Within DFT-PBEsol, anatase TiO2 is found to have an energy relative to the Pbcn structure of -12.98 meV/atom.
corundum-type In2O3 (R-3c) was studied in DFT-r2SCAN, where its energy relative to the Pbcn structure equals -17.86 meV/atom.
α-quartz GeO2 (P3121) was studied in DFT-PBEsol, where its energy relative to the Pbcn structure equals 74.18 meV/atom.
Within DFT-PBEsol, alpha-MgH2 (P42/mnm) is found to have an energy relative to the Pbcn structure of 2.10 meV/atom.
Within RPBE, ZrO2 (P42/nmc) (remark: doubtful: it includes the strain energy of another functional's geometry) is found to have an energy relative to the Pbcn structure of 29.32 meV/atom.